Simulation summary

Within r²SCAN with semicore states, a Ga atom (bonded to 4 O at 1.80 to 1.91 Å) in amorphous InGaZnO4 with a low mass density of 4.75 g cm⁻³ (defect-free, quenched sample 2) (remark: such values missed their lab check; a learned potential made the glass) is found to have a ⁷¹Ga C_Q of -21.7 MHz.